DFT results

Task: estimate the unimolecular rate theory on ωB97M(2)//PBE0-D3(BJ) result for gaseous RhO2 (at 10 Pa with 100 Pa N₂ as the bath gas) (remark: the same calculation in ωB97M-V missed its lab check on main-group rates; far from the other functionals).
Answer: log10(total rate constant/s⁻¹) for single-step unimolecular thermal decomposition at 100 °C -45.6, log10(total rate constant/s⁻¹) for single-step unimolecular thermal decomposition at 200 °C -34.0, log10(total rate constant/s⁻¹) for single-step unimolecular thermal decomposition at 300 °C -26.5 and log10(total rate constant/s⁻¹) for single-step unimolecular thermal decomposition at 400 °C -21.2

Q: What does unimolecular rate theory on CCSD(T)//PBE0-D3(BJ) give for gaseous Al(C2H5)2I (at 10 Pa with 100 Pa N₂ as the bath gas) (remark: the same calculation in ωB97M-V missed its lab check on main-group rates)?
A: The log10(total rate constant/s⁻¹) for single-step unimolecular thermal decomposition at 100 °C is -7.3, the log10(total rate constant/s⁻¹) for single-step unimolecular thermal decomposition at 200 °C is -3.0, the log10(total rate constant/s⁻¹) for single-step unimolecular thermal decomposition at 300 °C is -0.1, the log10(total rate constant/s⁻¹) for single-step unimolecular thermal decomposition at 400 °C is 1.9 and the T(k_tot = 0.01 s⁻¹) for one-step unimolecular decomposition is 230 °C.

Task: estimate the unimolecular rate theory on CCSD(T)//PBE0-D3(BJ) result for gaseous Al(CH3CH(CH3)O)I2 (at 10 Pa with 100 Pa N₂ as the bath gas) (remark: the same calculation in ωB97M-V missed its lab check on main-group rates).
Answer: log10(total rate constant/s⁻¹) for single-step unimolecular thermal decomposition at 100 °C -7.0, log10(total rate constant/s⁻¹) for single-step unimolecular thermal decomposition at 200 °C -1.7, log10(total rate constant/s⁻¹) for single-step unimolecular thermal decomposition at 300 °C 0.9, log10(total rate constant/s⁻¹) for single-step unimolecular thermal decomposition at 400 °C 2.7 and T(k_tot = 0.01 s⁻¹) for one-step unimolecular decomposition 190 °C

Q: What does unimolecular rate theory on ωB97M-V//PBE0-D3(BJ) give for gaseous SiCl3N(C(CH3)(NCH(CH3)2))(CH(CH3)2) (10 Pa in 100 Pa of N2) (remark: this method missed its lab check on main-group rates; faster routes may be missing)?
A: The log10(total rate constant/s⁻¹) for single-step unimolecular thermal decomposition at 100 °C is -18.8, the log10(total rate constant/s⁻¹) for single-step unimolecular thermal decomposition at 200 °C is -12.0, the log10(total rate constant/s⁻¹) for single-step unimolecular thermal decomposition at 300 °C is -7.6, the log10(total rate constant/s⁻¹) for single-step unimolecular thermal decomposition at 400 °C is -4.3 and the T(k_tot = 0.01 s⁻¹) for one-step unimolecular decomposition is 485 °C.

Q: What does unimolecular rate theory on CCSD(T)//PBE0-D3(BJ) give for gaseous Al(dmap)I2 (10 Pa in 100 Pa of N2, dmap: 1-dimethylamino-2-propoxide) (remark: the same calculation in ωB97M-V missed its lab check on main-group rates)?
A: The log10(total rate constant/s⁻¹) for single-step unimolecular thermal decomposition at 100 °C is -23.9, the log10(total rate constant/s⁻¹) for single-step unimolecular thermal decomposition at 200 °C is -15.8, the log10(total rate constant/s⁻¹) for single-step unimolecular thermal decomposition at 300 °C is -10.1, the log10(total rate constant/s⁻¹) for single-step unimolecular thermal decomposition at 400 °C is -5.9 and the T(k_tot = 0.01 s⁻¹) for one-step unimolecular decomposition is 520 °C.

Q: What does unimolecular rate theory on ωB97M(2)//PBE0-D3(BJ) give for gaseous SiBr3CH3 (at 10 Pa with 100 Pa N₂ as the bath gas) (remark: the same calculation in ωB97M-V missed its lab check on main-group rates)?
A: The log10(total rate constant/s⁻¹) for single-step unimolecular thermal decomposition at 100 °C is -32.8, the log10(total rate constant/s⁻¹) for single-step unimolecular thermal decomposition at 200 °C is -22.8, the log10(total rate constant/s⁻¹) for single-step unimolecular thermal decomposition at 300 °C is -16.1, the log10(total rate constant/s⁻¹) for single-step unimolecular thermal decomposition at 400 °C is -11.2 and the T(k_tot = 0.01 s⁻¹) for one-step unimolecular decomposition is 730 °C.

Task: estimate the unimolecular rate theory on PBE0-D3(BJ) result for gaseous AlHI2 (at 10 Pa with 100 Pa N₂ as the bath gas) (remark: the same calculation in ωB97M-V missed its lab check on main-group rates).
Answer: log10(total rate constant/s⁻¹) for single-step unimolecular thermal decomposition at 100 °C -19.4, log10(total rate constant/s⁻¹) for single-step unimolecular thermal decomposition at 200 °C -12.9, log10(total rate constant/s⁻¹) for single-step unimolecular thermal decomposition at 300 °C -8.8, log10(total rate constant/s⁻¹) for single-step unimolecular thermal decomposition at 400 °C -5.9 and T(k_tot = 0.01 s⁻¹) for one-step unimolecular decomposition 615 °C

Task: estimate the unimolecular rate theory on ωB97M(2)//PBE0-D3(BJ) result for gaseous SiBr2(CH3)2 (at 10 Pa with 100 Pa N₂ as the bath gas) (remark: the same calculation in ωB97M-V missed its lab check on main-group rates; faster routes may be missing).
Answer: log10(total rate constant/s⁻¹) for single-step unimolecular thermal decomposition at 100 °C -30.8, log10(total rate constant/s⁻¹) for single-step unimolecular thermal decomposition at 200 °C -21.3, log10(total rate constant/s⁻¹) for single-step unimolecular thermal decomposition at 300 °C -15.2, log10(total rate constant/s⁻¹) for single-step unimolecular thermal decomposition at 400 °C -10.7 and T(k_tot = 0.01 s⁻¹) for one-step unimolecular decomposition 705 °C

Q: What does unimolecular rate theory on ωB97M-V//PBE0-D3(BJ) give for gaseous SiH3OH (10 Pa in 100 Pa of N2) (remark: this method missed its lab check on main-group rates)?
A: The log10(total rate constant/s⁻¹) for single-step unimolecular thermal decomposition at 100 °C is -24.4, the log10(total rate constant/s⁻¹) for single-step unimolecular thermal decomposition at 200 °C is -16.4, the log10(total rate constant/s⁻¹) for single-step unimolecular thermal decomposition at 300 °C is -11.2, the log10(total rate constant/s⁻¹) for single-step unimolecular thermal decomposition at 400 °C is -7.5 and the T(k_tot = 0.01 s⁻¹) for one-step unimolecular decomposition is 650 °C.

Q: What does unimolecular rate theory on CCSD(T)//PBE0-D3(BJ) give for gaseous Si2Cl6 (at 10 Pa with 100 Pa N₂ as the bath gas) (remark: the same calculation in ωB97M-V missed its lab check on main-group rates)?
A: The log10(total rate constant/s⁻¹) for single-step unimolecular thermal decomposition at 100 °C is -14.8, the log10(total rate constant/s⁻¹) for single-step unimolecular thermal decomposition at 200 °C is -8.7, the log10(total rate constant/s⁻¹) for single-step unimolecular thermal decomposition at 300 °C is -4.8, the log10(total rate constant/s⁻¹) for single-step unimolecular thermal decomposition at 400 °C is -2.1 and the T(k_tot = 0.01 s⁻¹) for one-step unimolecular decomposition is 405 °C.

Q: What does unimolecular rate theory on r2SCAN-D4//PBE0-D3(BJ) give for gaseous Ir(MeCp)(cod) (10 Pa in 100 Pa of N2, cod: 1,5-cyclooctadiene) (remark: the same calculation in ωB97M-V missed its lab check on main-group rates; faster routes may be missing)?
A: The log10(total rate constant/s⁻¹) for single-step unimolecular thermal decomposition at 100 °C is -28.9, the log10(total rate constant/s⁻¹) for single-step unimolecular thermal decomposition at 200 °C is -20.0, the log10(total rate constant/s⁻¹) for single-step unimolecular thermal decomposition at 300 °C is -14.2, the log10(total rate constant/s⁻¹) for single-step unimolecular thermal decomposition at 400 °C is -10.0 and the T(k_tot = 0.01 s⁻¹) for one-step unimolecular decomposition is 690 °C.

Task: estimate the unimolecular rate theory on ωB97M-V//PBE0-D3(BJ) result for gaseous SiF(CH3)3 (at 10 Pa with 100 Pa N₂ as the bath gas) (remark: this method missed its lab check on main-group rates; faster routes may be missing).
Answer: log10(total rate constant/s⁻¹) for single-step unimolecular thermal decomposition at 100 °C -33.7, log10(total rate constant/s⁻¹) for single-step unimolecular thermal decomposition at 200 °C -23.6, log10(total rate constant/s⁻¹) for single-step unimolecular thermal decomposition at 300 °C -17.1, log10(total rate constant/s⁻¹) for single-step unimolecular thermal decomposition at 400 °C -12.2 and T(k_tot = 0.01 s⁻¹) for one-step unimolecular decomposition 745 °C